{"compound": "potassium hexafluoroiridate(V)", "space_group": "R-3m, No. 166", "system": "(11-20) surface, t_film = 11.4 Å", "method": "PBEsol", "vacuum work function [eV]": 7.0}
{"compound": "Sr2AsI", "space_group": "R-3m, No. 166", "system": "(11-20) surface, t_film = 13.7 Å", "method": "HSE06", "calculated Eg (direct) [eV]": 1.705}
{"compound": "ScPtAl", "space_group": "Pnma, No. 62", "system": "Al_i^× defect, cell size N_atoms = 24", "method": "MS-B86bl", "density of electronic states g(E) within roughly 0.4 eV on either side of the Fermi level [states/eV per atom]": 0.503}
{"compound": "Ag2SnSTe2", "space_group": "Cmc21", "system": "(100) surface, 6.6 Å film", "method": "rev-vdW-DF2", "conduction band minimum below the vacuum level [eV]": 4.4}
{"compound": "Mg4ZnSe5", "space_group": "I-4m2, No. 119", "method": "PBEsol", "CBM effective mass [m_e]": 0.17}
{"compound": "MnCoPtGa", "space_group": "F-43m, No. 216", "system": "(110) surface, t_film = 4.2 Å", "method": "LDA", "net magnetic moment μ [μB per atom]": 1.2}
{"compound": "Hf3Se", "space_group": "Cmcm, No. 63", "system": "Sn_Hf defect (15-fold site), substitution level 1/18", "method": "r2SCAN+SOC", "density of electronic states g(E) within roughly 0.4 eV on either side of the Fermi level [states/eV per atom]": 0.603}
{"compound": "La12Y3In", "space_group": "P4/mmm, No. 123", "system": "V_La^× defect (site 1 of 5), cell size N_atoms = 32", "method": "r²SCAN", "mean outward relaxation of the nearest neighbours around the defect [Å]": -0.064}